Crystal & Symmetry & System & Theory & Remark & Isotropic ¹⁹⁵Pt hyperfine coupling constant A_iso [MHz] \\
\hline
4H-SiC & P63mc & Pt on Si's site, 4H polytype, charge 0, spin 1, on the hexagonal site of Si, about Cs symmetry, nucleus: Pt with 4 C at 2.03 to 2.09 Å, part of the defect and with the most spin & DD-PBE0 on HSE06 geometries & transition-metal guests' couplings missed their lab check; the ground state is unsure; much of the isotropic part may be the PAW potential's error; the orbital term is left out, and may be large & -469 \\
wurtzite GaN & - & Pt at the Ga position (Pt(Ga)), charge +2, spin 1/2, about Cs symmetry, nucleus: Pt with 4 N at 1.96 to 1.98 Å, part of the defect and with the most spin & HSE & transition-metal guests' couplings missed their lab check; much of the isotropic part may be the PAW potential's error; the orbital term is left out, and may be large & -997 \\